Calculated properties

Crystal & Symmetry & Case & Method & Remark & Result \\
\hline
alpha-Al2O3 & R-3c & Ge on Al's site next to Si on Al's site, charge +1, spin 1/2, about C1 symmetry, nucleus: O with 3 Al at 1.85 to 1.97 Å and 1 Ge at 1.94 Å, 1.94 Å from the atom with the most spin & PBEsol on HSE06 geometries & this charge is never the stable one & a_iso(¹⁷O) -123 MHz; ¹⁷O dipolar hyperfine coupling T (A∥ = a_iso + 2T) -18.5 MHz; spin density integrated over the atom's Voronoi cell 0.116 electrons \\
baddeleyite-type hafnia & - & interstitial nitrogen complexed with a zirconium-on-hafnium substitution, charge 0, spin 1/2, about C1 symmetry, nucleus: O with 1 Zr at 2.05 Å and 2 Hf at 2.06 to 2.10 Å, 3.67 Å from the atom with the most spin & PBEsol on HSE06 geometries & this charge is never the stable one & a_iso(¹⁷O) -2.25 MHz; ¹⁷O dipolar hyperfine coupling T (A∥ = a_iso + 2T) -2.12 MHz; eQV_zz/h at the ¹⁷O nucleus -0.70 MHz; spin density integrated over the atom's Voronoi cell 0.013 electrons \\